Computed values

| Crystal | Case | Functional | Remark | Initial-state chemical shift of the O 1s binding energy from its mean in the defect-free film [eV] | Change in the atom's initial-state O 1s binding energy on introducing the defect [eV] |
|---|---|---|---|---|---|
| a-InGaZnO (In:Ga:Zn = 3:1:2) | O atom (bonded to 2 In and 1 Zn; 3.60 Å from the defect) at an O vacancy (charge 0; the missing O was bonded to 1 In, 1 Ga and 2 Zn; nearest metals Ga at 1.8 Å, Zn at 1.9 Å, Zn at 2.4 Å, In at 2.5 Å and In at 3.4 Å) | DFT-r2SCAN | not checked against measurements; a learned potential made the glass; with the core hole its sign may differ | 0.00 | -0.10 |
| amorphous In-Ga-Zn oxide (In:Ga:Zn = 1:1:4) | O atom (bonded to 1 In, 1 Ga and 2 Zn; 2.88 Å from the defect) at an O vacancy holding two H (charge +2; as one H on metal and a hydroxyl; the missing O was bonded to 1 Ga and 2 Zn; nearest metals Ga at 1.8 Å, Zn at 1.9 Å, Zn at 2.9 Å, Ga at 3.3 Å and Zn at 3.4 Å) | DFT-r2SCAN | not checked against measurements; a learned potential made the glass; without the cell's charged background, about 0.2 eV higher per unit of positive charge; with the core hole its sign may differ | 0.45 | -0.03 |
| underdense amorphous InGaZnO4 of density 5.53 g/cm³ | O atom (bonded to 1 In and 2 Ga; 2.81 Å from the defect) at interstitial H (charge -1; as H on metal; nearest metals Ga at 1.5 Å, Ga at 2.5 Å, Zn at 2.8 Å, Ga at 3.3 Å and Ga at 3.4 Å) | DFT-r2SCAN | not checked against measurements; a learned potential made the glass; usually not the lowest form at this charge; includes a lasting rearrangement of the glass; without the cell's charged background, about 0.2 eV higher per unit of positive charge; with the core hole its sign may differ | 0.07 | -0.10 |
| amorphous GaZnO_x (Ga/Zn = 2/1) | O atom (bonded to 2 Ga and 1 Zn; 3.08 Å from the defect) at an O vacancy holding one H (charge +1; as H on metal; the missing O was bonded to 3 Ga; nearest metals Ga at 1.8 Å, Ga at 2.0 Å, Ga at 2.3 Å, Zn at 3.2 Å and Ga at 3.3 Å) | DFT-r2SCAN | not checked against measurements; a learned potential made the glass; without the cell's charged background, about 0.2 eV higher per unit of positive charge; with the core hole its sign may differ | 0.17 | -0.01 |
| amorphous InGaO_x (In/Ga = 1/1) | O atom (bonded to 1 In and 2 Ga; 3.98 Å from the defect) at interstitial H (charge -1; as a hydroxyl; nearest metals In at 2.4 Å, In at 2.5 Å, Ga at 2.8 Å, In at 2.9 Å and In at 3.0 Å) | DFT-r2SCAN | not checked against measurements; a learned potential made the glass; it may ionize in a larger cell; metals trap two of the electrons, and in HSE06 such forms are almost never as stable as charge +1; includes a lasting rearrangement of the glass; without the cell's charged background, about 0.2 eV higher per unit of positive charge; with the core hole its sign may differ | 0.06 | -0.32 |
| a-InGaZnO (In:Ga:Zn = 1:3:2) | O atom (bonded to 2 Ga and 1 Zn; 2.93 Å from the defect) at an O vacancy holding one H (charge -1; as H on metal; the missing O was bonded to 1 In and 2 Ga; nearest metals Ga at 1.8 Å, Ga at 2.0 Å, Ga at 2.8 Å, In at 3.0 Å and Zn at 3.3 Å) | DFT-r2SCAN | not checked against measurements; a learned potential made the glass; metals trap two of the electrons, and in HSE06 such forms are almost never as stable as charge +1; includes a lasting rearrangement of the glass; without the cell's charged background, about 0.2 eV higher per unit of positive charge; with the core hole its sign may differ | 0.23 | -0.13 |
| am-In2O3 | O atom (bonded to 3 In; 3.98 Å from the defect) at interstitial H (charge -1; as a hydroxyl; nearest metals In at 2.7 Å, In at 2.8 Å, In at 2.9 Å, In at 3.0 Å and In at 3.1 Å) | DFT-r2SCAN | not checked against measurements; a learned potential made the glass; it may ionize in a larger cell; metals trap two of the electrons, and in HSE06 such forms are almost never as stable as charge +1; without the cell's charged background, about 0.2 eV higher per unit of positive charge; with the core hole its sign may differ | 0.05 | -0.09 |
| amorphous In-Ga-Zn oxide (In:Ga:Zn = 1:2:1) | O atom (bonded to 2 Ga and 1 Zn; 3.57 Å from the defect) at interstitial H (charge -1; as a hydroxyl; nearest metals Ga at 2.3 Å, In at 2.5 Å, Ga at 2.6 Å, In at 2.8 Å and Ga at 2.9 Å) | DFT-r2SCAN | not checked against measurements; a learned potential made the glass; it may ionize in a larger cell; metals trap two of the electrons, and in HSE06 such forms are almost never as stable as charge +1; includes a lasting rearrangement of the glass; without the cell's charged background, about 0.2 eV higher per unit of positive charge; with the core hole its sign may differ | -0.63 | 0.01 |